DFT results

With r²SCAN+rVV10, we obtain for triclinic HgC<sub>2</sub>NH<sub>2</sub>I<sub>2</sub> (space group P-1) a band-gap shift per unit pressure of -264 meV/GPa, a theoretical volume deformation potential of the band gap a<sub>V</sub> of 2.70 eV, a theoretical volume deformation potential of the minimum direct band gap of 1.82 eV and a bulk modulus −V(∂P/∂V) of 10.2 GPa. With r2SCAN meta-GGA, we obtain for chalcopyrite GaAgSe<sub>2</sub> a band-gap shift per unit pressure of 47.9 meV/GPa, a theoretical volume deformation potential of the band gap a<sub>V</sub> of -2.76 eV, a theoretical volume deformation potential of the minimum direct band gap of -2.76 eV and a bulk modulus −V(∂P/∂V) of 57.5 GPa. As measured, GaAgSe2 (I-42d) has a pressure slope of the gap of 53 meV/GPa (chalcopyrite, 300 K) and a bulk modulus of 65 GPa (chalcopyrite).